Computed values

Task: estimate the r2SCAN ΔSCF result for the cadmium-vacancy pair (Cd_In–V_P) in cubic InP in No. 216 (charge 0, atom: P with 1 Cd at 2.49 Å and 3 In at 2.54 to 2.55 Å, 2.5 Å from the defect) (remark: such values missed their lab check, which had only other elements; one k-point can split like atoms by about 0.3 eV).
Answer: P 2p binding energy shift with respect to the pristine bulk -0.22 eV, initial-state component of the phosphorus 2p XPS chemical shift, referenced to the defect-free host -0.23 eV and final-state term of the P 2p CLS (referenced to the defect-free bulk) 0.01 eV